| Formula | Space group | Theory | Result |
|---|---|---|---|
| ordered Ga₀.₄Al₀.₆P₀.₄As₀.₆ | #160 | LDA | average electron effective mass 0.34 m0 |
| Mg₃Al₂O₆ | #160 | PET-MAD-S 1.6 (machine-learned potential) | GH 59.11 GPa; aggregate Young's modulus Y (VRH) 158.1 GPa; single-crystal elastic constant C11 246.5 GPa; single-crystal elastic constant C12 152.2 GPa; single-crystal elastic constant C13 91.70 GPa; single-crystal elastic constant C33 295.7 GPa |
| MgSbO3 | R-3 | PBEsol | lowest Γ-point phonon frequency excluding acoustic modes (imaginary reported as negative) 121.0 cm-1; average ε∞ 5.368; static refractive index n(0) averaged over directions 2.317; birefringence (ne − no) -0.084 |
| Ag₃AlGa₂S₆ | #157 | HSE06 | theoretical band gap 2.06 eV |